DFT results

formula; symmetry; theory; imaginary part of the interband dielectric function at 3 eV; imaginary part of the interband dielectric function at 5 eV
tetragonal Al4GaPt; I41/amd; r2SCAN meta-GGA; 29; 6.5